DFT results

We ran PET-OMat-S (machine-learned potential) on ZrV2W3Si3 [Amm2, #38] and found that its bulk modulus B0 is 203 GPa.

We ran PBE on a (100)-oriented film of indium bismuthide (InBi) (about 12 Å thick, with P for the outermost Bi) (remark: doubtful) and found that its DOS within ~0.2 eV of EF is 0.302 states/eV per atom.

When a neutral Va(S) center (4-fold site) in covellite copper(II) sulfide (36-atom cell, S-rich) is calculated with PET-MAD-S 1.6 (machine-learned potential), the formation enthalpy is 1.72 eV.

When a neutral Ta interstitial in Ta [Im-3m] (32-atom cell) is calculated with PBE, the DOS within ~0.4 eV of EF is 1.050 states/eV per atom.